{"formula": "hexagonal SrSnSi₃O₉", "sg": "P6̄c2", "xc": "r2SCAN", "maximum polar LO phonon wavenumber [cm^-1]": 1119}
{"formula": "trigonal SrTiTeO₆", "sg": "P3̄1c", "xc": "r2SCAN", "maximum polar LO phonon wavenumber [cm^-1]": 736}